| compound | symmetry | system | theory | remark | result |
|---|---|---|---|---|---|
| Rh3Co3Al2 | Pm | - | r²SCAN | doubtful: the cell isn't fully relaxed | DOS within ~0.4 eV of E_F 0.595 states/eV per atom; degree of spin polarisation around E_F -61.04 %; maximum atom-resolved spin moment 2.237 μB |
| TiZr2Te6 | C2/m | - | HSE06+D3(BJ) | - | DOS within ~0.2 eV of E_F 0.194 states/eV per atom |
| Cs2SnBr4I2 | I4/mmm | (100) surface, 15.9 Å film | PET-OMat-S+D3(BJ) (machine-learned potential) | - | surface energy σ 0.16 J m⁻² |
| SnHgCa | P6_3mc | (11-20) surface plane, 9.6 Å thick layer | MS-B86bl | doubtful: it includes the strain energy of another functional's geometry | surface energy σ 0.70 J m⁻² |
| Rh3Ir3Mo2 | P-6m2 | - | r²SCAN | - | cell parameter a 5.481 Å; c lattice constant 4.364 Å |
| In2PtIrMg4 | P-6m2 | (11-20) surface plane, 4.6 Å thick layer | HSE06 | - | calculated E_g 0.00 eV |
| Ag2ZnSiO4 | Pc | Nb substituting for Si, 1 in 4 | r2SCAN+rVV10 | - | calculated max. energy gap near E_F 0.888 eV; calculated energy separation between the highest filled and lowest empty states 0.000 eV |
| ordered Sr0.5Ca0.5Te2 | P4/nbm | (100) surface plane, 3.4 Å thick layer | HSE06 | - | average nearest-neighbor distance ⟨d_NN⟩ 2.953 Å; film thickness t from the outermost nuclear positions 1.753 Å; shortest nearest-neighbor distance 2.793 Å |
| ordered Sc2In0.5Ga0.5N | P-6m2 | neutral gallium on the nitrogen site, pure-element reservoirs, 32-atom supercell | PBEsol | - | defect formation enthalpy ΔH_f 6.78 eV |
| CrRbI3 | P-1 | neutral chromium monovacancy (site 2 of 2), pure-element reservoirs, 30-atom supercell | r²SCAN | doubtful: it includes the strain energy of another functional's geometry | defect formation enthalpy ΔH_f 0.23 eV |
| ordered Sn0.6Si0.4 | Imma | - | GFN1-xTB (tight binding) | - | bulk modulus 66 GPa |
| W2Nb | P-3m1 | - | PET-MAD-S 1.6 (machine-learned potential) | - | cell volume per atom 16.6 A^3/atom |